Calculated properties

ordered Na<sub>2</sub>S<sub>0.5</sub>Se<sub>0.5</sub> in Amm2, in the Ag<sub>4</sub>SSe lattice by DFT-LDA => computed band gap 1.53 eV
K<sub>2</sub>As<sub>4</sub>S<sub>7</sub> in C2/c, in the K<sub>2</sub>Sb<sub>4</sub>S<sub>7</sub> lattice by WC => computed band gap 1.57 eV
Ta3NbC4 in Pm-3m by r2SCAN+D3(BJ)+SOC => computed band gap 0.00 eV
ordered GeSe<sub>0.25</sub>Te<sub>0.75</sub> in C2/m, at 8 gigapascals by DFT-LDA => computed band gap 0.00 eV